[MACE-MPA-0 (machine-learned potential)] SrTlO2Br in P21/m, (010) surface, 6.5 Å film: surface energy = 0.40 J/m2
[HSE06] ZrNiAuAl in P-3m1, (10-10) surface, 3.7 Å film (remark: doubtful: it includes the strain energy of another functional's geometry): surface energy = 2.12 J/m2
[HSE06] Fe₂PdAl₂B₂ (100) surface in Cmmm, 5.8 Å thick film (remark: doubtful: it includes the strain energy of another functional's geometry): surface energy = 2.35 J/m2
[EAM (force field)] CoCu₆Al (11-20) surface in R-3m, 4.0 Å thick film: surface energy = 1.54 J/m2
[MACE-MPA-0 (machine-learned potential)] BeHgS2 in R3m, (11-20) surface, 9.3 Å film: surface energy = 0.03 J/m2
[MACE-MPA-0 (machine-learned potential)] BaMnFeP₂ (100) surface in I-4m2, 5.7 Å thick film: surface energy = 1.31 J/m2
[PBEsol] VPd2Au2 in I4/mmm, (110) surface, 5.9 Å film: surface energy = 1.76 J/m2
[HSE12s] Ru₃CuAl₂ (10-10) surface in P-3m1, 14.5 Å thick film (remark: doubtful: it includes the strain energy of another functional's geometry): surface energy = 2.30 J/m2